| Formula | Symmetry | System | Theory | Result |
|---|---|---|---|---|
| WRu3Al2 | - | (110) film, about 8 Å thick ({110} on the underlying cubic axes), with Ni for the outermost Al | DFT (PBEsol) | density of states within about 0.2 eV of the Fermi energy 1.031 states/eV per atom |
| Sr6Mg2N | No. 225 | neutral strontium-on-magnesium antisite, pure-element reservoirs, 36-atom supercell | DFT (PBEsol) | ΔEf 0.6 eV |